diamond (carbon), cobalt at a substitutional site (Co_C), charge 0, spin 1/2, about C2v symmetry, nucleus: C with 4 C at 1.54 to 1.55 Å, 2.99 Å from the atom with the most spin, mean of 4 alike by r²SCAN on HSE06 geometries (remark: in a test radical the isotropic part was over 25% off the all-electron value) => isotropic ¹³C hyperfine coupling constant 5.72 MHz, b(¹³C) (where A∥ = a + 2b) 0.80 MHz
4H-SiC (P63mc), S on C's site next to interstitial O, 4H polytype, charge +1, spin 1/2, on the quasi-cubic site of C, about C1 symmetry, nucleus: C with 4 Si at 1.86 to 1.90 Å, 2.73 Å from the atom with the most spin by r²SCAN on HSE06 geometries (remark: this charge is never the stable one; in a test radical the isotropic part was over 25% off the all-electron value) => isotropic ¹³C hyperfine coupling constant 34.5 MHz, b(¹³C) (where A∥ = a + 2b) 6.05 MHz
aluminium nitride, scandium-carbon pair (Sc_Al–C_N), charge 0, spin 1/2, about C3v symmetry, nucleus: C with 3 Al at 1.94 to 1.95 Å and 1 Sc at 2.12 Å, part of the defect and with the most spin by DD-PBE0 on HSE06 geometries => isotropic ¹³C hyperfine coupling constant 36.5 MHz, b(¹³C) (where A∥ = a + 2b) 61.3 MHz, Voronoi atomic spin population ρ 0.679 electrons